DFT results

ZrBaS3 [P63/mmc, hexagonal]
functional: optB88-vdW
remark: doubtful: it includes the strain energy of another functional's geometry
ΔEf: -2.03 eV per atom

ScKO2 [I41/amd, tetragonal]
functional: LDA
remark: doubtful: it includes the strain energy of another functional's geometry
ΔEf: -2.77 eV per atom

WZr2HfI12 [R-3m, rhombohedral]
functional: PBEsol
ΔEf: -0.67 eV per atom

TaTiS4 [Cmmm, orthorhombic]
functional: RPBE
remark: doubtful: it includes the strain energy of another functional's geometry
ΔEf: -0.94 eV per atom

Ga2In2N3Sb [Pm, monoclinic]
functional: PBE
ΔEf: 0.06 eV per atom

GaInSc2O6 [R-3, rhombohedral], R-3 ordering, 100% unlike pairs
functional: PBEsol
ΔEf: -2.68 eV per atom

trirutile Ta2FeO6
functional: PBE+U
ΔEf: -2.99 eV per atom

MgHgSe2 [P3m1, trigonal], P3m1 ordering, 12% unlike pairs
functional: RPBE
remark: doubtful: it includes the strain energy of another functional's geometry
ΔEf: -0.60 eV per atom

Ta5Zr2TiSi4 [Cmm2, orthorhombic]
functional: LDA
remark: doubtful: it includes the strain energy of another functional's geometry
ΔEf: -0.65 eV per atom

Cd2MgO3 [Cmc21, orthorhombic]
functional: PBEsol
ΔEf: -1.59 eV per atom

AlGa3B2N6 [Amm2, orthorhombic]
functional: rev-vdW-DF2
ΔEf: -0.49 eV per atom

InAlC3N6 [R3c, rhombohedral]
functional: LDA
remark: doubtful: it includes the strain energy of another functional's geometry
ΔEf: -0.42 eV per atom

ZrTiPb2O6 [P4/mmm, tetragonal]
functional: SevenNet-0 (machine-learned potential)
ΔEf: -2.35 eV per atom

MgBaPCl [P4/nmm, tetragonal]
functional: SCAN
remark: doubtful: it includes the strain energy of another functional's geometry
ΔEf: -1.49 eV per atom

Ge3Hf3N8 [P-6, hexagonal]
functional: SevenNet-0 (machine-learned potential)
ΔEf: -0.77 eV per atom

CuAuO2 [R-3m]
functional: RPBE
remark: doubtful: it includes the strain energy of another functional's geometry
ΔEf: 0.08 eV per atom

LuLaO2S [P3m1, trigonal]
functional: PW91
remark: doubtful: it includes the strain energy of another functional's geometry
ΔEf: -2.76 eV per atom

AlGa5N6 [P31m, trigonal]
functional: PET-OMat-S (machine-learned potential)
ΔEf: -0.68 eV per atom

CdLaLiAs2 [Pmmm, orthorhombic]
functional: PBEsol
ΔEf: -0.77 eV per atom

ScAuZn [Cmcm]
functional: PET-OMat-S (machine-learned potential)
ΔEf: -0.62 eV per atom

CoIn2 [C2/c]
functional: RPBE
ΔEf: 0.11 eV per atom

Sn5Na [P-421m, tetragonal]
functional: PET-OMat-S (machine-learned potential)
ΔEf: -0.07 eV per atom

Pb2STe [P3m1]
functional: PBE
remark: doubtful: it includes the strain energy of another functional's geometry
ΔEf: -0.39 eV per atom

In4Se3S [P-3m1, trigonal], P-3m1 ordering, 17% unlike pairs
functional: PET-OMAD-S+D3(BJ) (machine-learned potential)
ΔEf: -0.46 eV per atom

Au2MgP [Cmcm, orthorhombic]
functional: r2SCAN
ΔEf: -0.23 eV per atom

CoSi2 [I4/mmm, tetragonal]
functional: MACE-MPA-0 (machine-learned potential)
ΔEf: -0.10 eV per atom
lab value: CoSi2 (Fm-3m): formation enthalpy = -24.6 kcal/mol, or -0.356 eV/atom (298 K)

In5N2As3 [C2, monoclinic]
functional: PET-OMat-S+D3(BJ) (machine-learned potential)
ΔEf: -0.04 eV per atom

IrFeCeP2 [I-4m2, tetragonal]
functional: PET-OMat-S (machine-learned potential)
ΔEf: -0.95 eV per atom

SnHf2SiO8 [I-4m2, tetragonal]
functional: revPBE
remark: doubtful: it includes the strain energy of another functional's geometry
ΔEf: -2.57 eV per atom

CuNi2Co2 [R3m, rhombohedral]
functional: r2SCAN
remark: doubtful: it includes the strain energy of another functional's geometry
ΔEf: 0.06 eV per atom

ZrCuO3 [R3, rhombohedral]
functional: WC
remark: not the ground state; doubtful: it includes the strain energy of another functional's geometry
ΔEf: -2.17 eV per atom

CrTaN2 [P3m1, trigonal]
functional: PBE
ΔEf: -0.60 eV per atom